Computed values

At the PBEsol on HSE06 geometries level, Li on Ga's site next to interstitial Li in wurtzite GaN [P63mc] (charge +1, spin 1, about Cs symmetry) shows a total gallium spin population of 0.00 electrons, a total lithium spin population of 0.04 electrons and a total nitrogen spin population of 1.96 electrons.